## Al(CH3)Cl2* on Al/Ni-terminated NiAl(110)
rev-vdW-DF2 results
shortest interfacial Al–Ni bond, adsorbate Al to surface Ni: 2.37 angstrom
shortest bond from adsorbate Al to surface Al: 3.13 angstrom
shortest interfacial Cl–Al bond, adsorbate Cl to surface Al: 2.45 angstrom
Al–C bond length in the adsorbate: 1.95 angstrom
C–H bond length in the adsorbate: 1.10 angstrom
Al–Cl bond length in the adsorbate: 2.31 angstrom